Formula, System, Theory, Length of the newly formed Si-Ge bond in the product [angstrom], Length of the newly formed Si-H bond in the product [angstrom]
H-terminated Ge(001)-(2×1), "reaction GeH3SiH3(g) + H* → SiH3* + GeH4(g) (exchange with a surface group; the molecule's Si atom gives one of its own H atoms to the leaving group, and takes the surface's) at a surface Ge atom, 2.56 nm² cell", r2SCAN+rVV10, 2.37, 1.49